With r2SCAN meta-GGA, we obtain for a V_O–2F complex near the a-Al₂O₃/bixbyite In₂O₃(001) interface (distance to interface 1: 0.0 Å, bixbyite In₂O₃ side) (remark: one site in one model; not checked against measurements) a binding energy (positive if bound) relative to 2 free F atoms (charge 0 before and after) of 10.75 eV, a binding energy (positive if bound) relative to 2 free F atoms (Fermi level at the VBM of bixbyite In2O3) of 7.79 eV, a binding energy (positive if bound) relative to 2 free F atoms (Fermi level at mid-gap of bixbyite In2O3) of 9.45 eV and a binding energy (positive if bound) relative to 2 free F atoms (Fermi level at the CBM of bixbyite In2O3) of 10.75 eV.
Calculations on V_O + 2 F near the a-Al₂O₃/a-InGaZnO₄ interface (0.7 angstroms inside the InGaZnO₄ (amorphous) from interface 2) with r2SCAN meta-GGA (remark: one site in one model; not checked against measurements) yield a binding energy (positive if bound) relative to 2 free F atoms (charge +1 before and after) of 10.66 eV and a binding energy (positive if bound) relative to 2 free F atoms (charge 0 before and after) of 11.12 eV.
Calculations on V_O + 2 F near the a-Al₂O₃/a-InGaZn₄O₇ interface (0.1 angstroms inside the Al₂O₃ (amorphous) from interface 1) with r2SCAN meta-GGA (remark: one site in one model; a nearby site is lower; a lower state of another sort isn't counted; a lower structure may be missing; not checked against measurements) yield a binding energy (positive if bound) relative to 2 free F atoms (Fermi level at the VBM of amorphous InGaZn4O7) of 7.71 eV, a binding energy (positive if bound) relative to 2 free F atoms (Fermi level at mid-gap of amorphous InGaZn4O7) of 9.04 eV and a binding energy (positive if bound) relative to 2 free F atoms (Fermi level at the CBM of amorphous InGaZn4O7) of 10.36 eV.
Calculations on V_O + 2 F near the a-HfO₂/a-InGaZnO₄ interface (0.8 angstroms inside the InGaZnO₄ (amorphous) from interface 1) with HISS (remark: one site in one model; includes a wider rearrangement of the stack; not checked against measurements) yield a binding energy (positive if bound) relative to 2 free F atoms (charge 0 before and after) of 10.68 eV.
Calculations on an O vacancy with added 2 F near the interface of amorphous SiO2 on amorphous InGaZnO4 (2.2 Å into the amorphous InGaZnO4 from interface 1) with HISS (remark: one site in one model; not checked against measurements) yield a binding energy (positive if bound) relative to 2 free F atoms (charge 0 before and after) of 9.43 eV and a binding energy (positive if bound) relative to 2 free F atoms (Fermi level at the CBM of amorphous InGaZnO4) of 9.43 eV.
With HSE06 hybrid DFT, we obtain for V_O + 2 F near the a-HfO₂/a-In₃GaZn₂O₈ interface (2.9 angstroms inside the In₃GaZn₂O₈ (amorphous) from interface 1) (remark: one site in one model; not checked against measurements) a binding energy (positive if bound) relative to 2 free F atoms (charge 0 before and after) of 9.44 eV.
With r2SCAN meta-GGA, we obtain for an O vacancy with added 2 F near the interface of HfO2/SiO2 on Si0.75Ge0.25(001) strained to Si (in a-SiO₂, 0.1 Å from Si₀.₇₅Ge₀.₂₅/SiO₂ interface 1 at the top Si₀.₇₅Ge₀.₂₅(001) surface) (remark: one site in one model; not checked against measurements) a binding energy (positive if bound) relative to 2 free F atoms (charge 0 before and after) of 9.78 eV, a binding energy (positive if bound) relative to 2 free F atoms (Fermi level at the VBM of Si0.75Ge0.25) of 9.78 eV, a binding energy (positive if bound) relative to 2 free F atoms (Fermi level at mid-gap of Si0.75Ge0.25) of 9.78 eV and a binding energy (positive if bound) relative to 2 free F atoms (Fermi level at the CBM of Si0.75Ge0.25) of 9.78 eV.
Calculations on a Se vacancy with added 2 F near the interface of amorphous HfO2 on monolayer WSe2 (defect depth 1.6 Å from interface 1, host monolayer WSe₂) with HISS (remark: one site in one model; not checked against measurements) yield a binding energy (positive if bound) relative to 2 free F atoms (charge 0 before and after) of 9.17 eV, a binding energy (positive if bound) relative to 2 free F atoms (charge -1 before and after) of 9.29 eV, a binding energy (positive if bound) relative to 2 free F atoms (charge -2 before and after) of 9.31 eV, a binding energy (positive if bound) relative to 2 free F atoms (Fermi level at the VBM of monolayer WSe2) of 9.17 eV, a binding energy (positive if bound) relative to 2 free F atoms (Fermi level at mid-gap of monolayer WSe2) of 9.17 eV and a binding energy (positive if bound) relative to 2 free F atoms (Fermi level at the CBM of monolayer WSe2) of 9.31 eV.
Calculations on an S vacancy with added 2 F near the interface of amorphous SiO2 on monolayer MoS2 (1.5 Å into the monolayer MoS2 from interface 1) with r2SCAN+rVV10 (remark: one site in one model; includes a wider rearrangement of the stack; a broken-symmetry spin state; the defect moves or rebonds away from this site; not checked against measurements) yield a binding energy (positive if bound) relative to 2 free F atoms (charge -1 before and after) of 8.10 eV and a binding energy (positive if bound) relative to 2 free F atoms (Fermi level at the CBM of monolayer MoS2) of 8.10 eV.